Formula	Method	Result
C2/m Ga₄GeO₈(201̄)/Fdd2 Ba₃P₄(010) junction	r²SCAN+rVV10 with HSE06 band edges	VBM of Ga₄GeO₈ relative to Ba₃P₄ -3.80 eV; CBM of Ga₄GeO₈ relative to Ba₃P₄ -0.618 eV
P6₃/mmc BN(0001)/I4̄2m Cu₂HgGeS₄(110) junction	r²SCAN+rVV10 with HSE06 band edges	VBM of BN relative to Cu₂HgGeS₄ -0.695 eV; CBM of BN relative to Cu₂HgGeS₄ 3.74 eV